Simulation summary

1. HfCrIr<sub>6</sub> (P4/mmm): DFT-PBEsol lowest optical phonon at the zone centre (negative if imaginary) 79.04 cm⁻¹
2. Pb<sub>2</sub>CdSnTe<sub>4</sub> (R3m): DFT-PBEsol (remark: doubtful: the gap is so narrow that the bands may be crossed or inverted) calculated smallest direct gap 0.474 eV